DFT results

compound; space group; functional; formation energy [eV per atom]; experimental value
cubic Pr-Pt compound PrPt2; Fd-3m; r2SCAN meta-GGA; -1.1; -
monoclinic ScBe3Zn3Mg2LiSe10; Pm; r2SCAN meta-GGA; -1.1; -
tetragonal potassium lithium oxide (K2Li4O3); I4/mmm; optB86b-vdW; -1.7; -
cubic Al4InNa3Rb8F24; Pm-3m; r2SCAN meta-GGA; -3.4; -
rhombohedral palladium telluride (Pd2Te7); R-3; r²SCAN+rVV10; -0.2; -
Ti14W4B4C17; R-3m; GGA-PBEsol; -0.7; -
cubic Zr4C3N; Pm-3m; r2SCAN meta-GGA; -1.3; -
α-ThC2; C2/c; r2SCAN meta-GGA; -0.4; formation enthalpy -117.2 kJ/mol (monoclinic, 298 K)